First-principles data

Within GGA-PBEsol, In2Al2P2SbAs (Pm) is found to have a formation energy referenced to the Pm phases of InAlPAs and InAlPSb of -4.804 meV per atom.